NaLa2NbO6 [R3], neutral sodium-on-lanthanum antisite defect (Na_La) (site 1 of 2), 30-site supercell
functional: DD-r²SCANH
calculated occupied-unoccupied gap: 3.470 eV
total spin moment per cell: 2 μ_B
largest local spin magnetic moment μ_spin: 0.633 μ_B

SrCaGe [P4/nmm], indium on the calcium site (In_Ca), substitution level 1/8
functional: r2SCAN
calculated occupied-unoccupied gap: 0.000 eV

ordered Cd0.375Hg0.625Se [Pm], bismuth on the cadmium site (Bi_Cd) (site 1 of 3), substitution level 1/6
functional: MS1
calculated occupied-unoccupied gap: 0.000 eV

La2FeAlO6 [C2/m]
functional: PBEsol+U
calculated occupied-unoccupied gap: 2.346 eV

Y2Sc3In3N8 [Cmm2], carbon on the nitrogen site (C_N) (next to 1 In, 3 Sc and 2 Y), substitution level 1/16
functional: DD-r²SCANH
calculated occupied-unoccupied gap: 1.308 eV
total spin moment per cell: 1 μ_B
largest local spin magnetic moment μ_spin: 0.589 μ_B

Ba2CoSi2O7 [C2/c], N substituting for O (site 2 of 4), 1 in 28
functional: r2SCAN
calculated occupied-unoccupied gap: 0.567 eV

Hg3Se2Te [Cc], arsenic on the tellurium site (As_Te), substitution level 1/6
functional: HSE06
calculated occupied-unoccupied gap: 0.000 eV

hexagonal InGaO3 [P63/mmc], Ru substituting for Ga, 1 in 6
functional: r²SCAN+rVV10
remark: doubtful: the run may have ended in a false, metastable or unconverged electronic or spin state
calculated occupied-unoccupied gap: 0.000 eV

CaCr2O6 [C2/m]
functional: HSE12
calculated occupied-unoccupied gap: 2.889 eV
largest local spin magnetic moment μ_spin: 1.194 μ_B

tetragonal zircon BiVO4 [I4_1/amd], platinum on the vanadium site (Pt_V), substitution level 1/6
functional: DD-RSH-CAM
calculated occupied-unoccupied gap: 1.685 eV
total spin moment per cell: 1 μ_B
largest local spin magnetic moment μ_spin: 0.286 μ_B

PtPdTe2Se2 [Pc], neutral Pd-on-Te antisite (next to 1 Pd, 2 Pt and 1 Se), 24-atom cell
functional: HSE06
calculated occupied-unoccupied gap: 0.000 eV

Ga2Al4N3P3 [P3m1], Sn substituting for Ga (4-fold site), 1 in 8
functional: vdW-DF3-opt1
calculated occupied-unoccupied gap: 0.000 eV

lithium niobate-type MgTiO3, chromium on the titanium site (Cr_Ti), substitution level 1/8
functional: HSE06
calculated occupied-unoccupied gap: 2.539 eV
total spin moment per cell: 2 μ_B

Ba3Mg2Cu2Sb4 [P-3m1]
functional: PBEsol
calculated occupied-unoccupied gap: 0.141 eV

IrSF, nickel on the iridium site (Ni_Ir) in a sheet, substitution level 1/12
functional: r2SCAN
remark: doubtful: differences from other cells or methods may come from unequal k-meshes, smearings or other settings
calculated occupied-unoccupied gap: 0.000 eV

In2AlAsSb2 [Pm], neutral Al-on-As antisite (next to 2 Al and 2 In), 24-atom cell
functional: HSE06
calculated occupied-unoccupied gap: 0.000 eV